Relaxed structures from a DFT study of the reaction Ti(CH3)2Cp2* → Ti(cyclo[CCHCHCHCH])(CH3)2(Cp)* + H* on Si-terminated C54-TiSi2(111) precovered with 13.2 H per nm²

They can include metastable forms and reference structures, such as a clean host or a free molecule. Learned potentials proposed many of the starting structures, and made any amorphous part.

A slab (H24Si64Ti32), relaxed in rev-vdW-DF2 with the first 40 atoms held:
120
Lattice="13.9682 0 0 -5.9337 13.0041 0 0 0 27.5" pbc="T T F"
Si 10.981 0.555 6
Si 1.509 2.181 6
Si 6.006 3.806 6
Si 10.502 5.432 6
Si 1.03 7.057 6
Si 5.526 8.683 6
Si -3.946 10.308 6
Si 0.551 11.934 6
Si 8.08 1.548 6.934
Si -1.392 3.174 6.934
Si 3.104 4.799 6.934
Si 7.601 6.425 6.934
Si -1.871 8.05 6.934
Si 2.625 9.676 6.934
Si 7.122 11.301 6.934
Si -2.35 12.927 6.934
Ti 13.449 0.798 7.256
Ti 3.977 2.423 7.256
Ti 8.473 4.049 7.256
Ti -0.999 5.674 7.256
Ti 3.498 7.3 7.256
Ti 7.994 8.925 7.256
Ti -1.478 10.551 7.256
Ti 3.019 12.176 7.256
Ti 6.051 0.165 8.19
Ti 10.548 1.791 8.19
Ti 1.076 3.416 8.19
Ti 5.572 5.042 8.19
Ti 10.068 6.667 8.19
Ti 0.597 8.293 8.19
Ti 5.093 9.918 8.19
Ti -4.379 11.544 8.19
Si 1.948 1.04 8.512
Si 6.445 2.666 8.512
Si 10.941 4.291 8.512
Si 1.469 5.917 8.512
Si 5.965 7.542 8.512
Si -3.506 9.168 8.512
Si 0.99 10.793 8.512
Si 5.486 12.419 8.512
Si 8.484 0.47 9.436
Si 13.018 2.055 9.417
Si 3.48 3.718 9.428
Si 8.039 5.32 9.407
Si -1.474 6.959 9.406
Si 3.069 8.573 9.408
Si 7.521 10.203 9.412
Si -1.885 11.811 9.431
Si 4.297 1.319 9.726
Si -0.667 4.556 9.72
Si 3.836 6.198 9.716
Si 8.339 7.812 9.714
Si -1.117 9.419 9.711
Si 3.356 11.076 9.7
Si 7.846 12.671 9.7
Si 8.834 2.94 9.757
Si 10.895 0.604 10.511
Si 5.931 3.904 10.462
Si 0.953 7.191 10.533
Si -3.953 10.377 10.518
Si 10.447 5.471 10.643
Si 1.411 2.287 10.733
Si 5.515 8.781 10.672
Si 0.525 12.059 10.68
Ti 6.77 1.561 11.039
Ti 6.299 6.37 10.986
Ti 1.342 9.653 10.961
Ti 5.839 11.264 11.002
Ti -3.683 12.864 10.96
Ti 11.321 3.065 11.059
Ti 1.789 4.8 11.057
Ti -3.085 7.987 11.079
Ti -1.208 5.811 11.911
Ti -1.483 10.635 11.932
Ti 2.904 12.227 11.949
Si 4.599 0.13 12.017
Ti 13.458 0.789 11.987
Ti 3.838 2.512 11.992
Ti 3.454 7.373 12.008
Ti 7.923 8.931 11.987
Si 3.694 9.89 11.998
Ti 8.498 4.131 12.062
Si 4.293 5.077 12.141
Si 8.664 6.614 12.051
Si 8.271 11.45 12.147
Si 9.136 1.749 12.214
Si -0.635 8.341 12.238
Si -0.288 3.387 12.267
H 2.773 3.986 12.518
H -2.459 7.039 12.544
Si 6.094 3.637 12.789
Si 1.061 6.661 12.832
Si -3.81 9.945 12.83
Si 11.091 0.556 12.873
Si 1.968 0.821 13.247
H 4.645 1.188 13.232
Si 5.968 7.509 13.205
Si 0.971 10.744 13.214
H 3.73 10.973 13.215
Si 11.031 4.127 13.3
H 3.75 6.023 13.333
H 8.521 7.654 13.305
H 7.642 12.438 13.303
H 8.764 2.806 13.395
H 4.473 8.166 13.416
H 6.595 8.974 13.41
H 1.614 12.205 13.424
H 2.651 2.227 13.532
H 9.585 4.884 13.465
H 2.219 7.549 13.523
H -0.516 11.29 13.479
H 0.494 1.305 13.566
H 7.323 4.363 13.586
H -2.153 5.473 13.593
H -2.597 10.689 13.563
H -0.026 3.449 13.76
H 2.28 0.13 14.543
H 1.262 10.111 14.541
H 6.147 6.914 14.573
H 11.17 3.512 14.66
